Calculated properties

We ran LAK on r2SCAN geometries on an O atom (bonded to 3 In and 1 Zn at 1.96 to 2.28 Å) in InGaZnO4 in a low-density amorphous state at 5.53 g/cm³ (defect-free, quenched sample 2) (remark: such values missed their lab check; a learned potential made the glass) and found that its oxygen-17 quadrupolar coupling C_Q is 2.50 MHz.